1. alpha-Al2O3, Si-vacancy pair (Si_{Al}–v_{O}), charge -2, spin 1/2, about C1 symmetry, nucleus: O with 4 Al at 1.84 to 2.16 Å, 3.29 Å from the atom with the most spin: r2SCAN on HSE06 geometries nuclear quadrupole coupling constant of ¹⁷O 2.19 MHz, net unpaired spin inside the atomic Voronoi polyhedron 0.026 electrons
2. baddeleyite-type HfO2, interstitial Co, charge +1, spin 1, about Ci symmetry, nucleus: O with 4 Hf at 2.17 to 2.27 Å, 2.61 Å from the atom with the most spin, mean of 2 alike: r2SCAN on HSE06 geometries nuclear quadrupole coupling constant of ¹⁷O 1.15 MHz, net unpaired spin inside the atomic Voronoi polyhedron 0.021 electrons
3. alpha-quartz SiO2 in P3221, N on O's site next to interstitial H, charge +1, spin 1/2, about C1 symmetry, nucleus: O with 2 Si at 1.59 to 1.63 Å, 2.64 Å from the atom with the most spin: r2SCAN on HSE06 geometries nuclear quadrupole coupling constant of ¹⁷O -4.71 MHz, net unpaired spin inside the atomic Voronoi polyhedron 0.043 electrons
4. InGaZnO4 in #10, Zn-H pair (Zn_{Ga}–H_{i}), Ga and Zn ordered in rows, charge +1, spin 1/2, about C1 symmetry, nucleus: O with 1 Ga at 1.94 Å and 2 Zn at 2.05 to 2.06 Å, with the most spin: r2SCAN on HSE06 geometries nuclear quadrupole coupling constant of ¹⁷O -5.35 MHz, net unpaired spin inside the atomic Voronoi polyhedron 0.469 electrons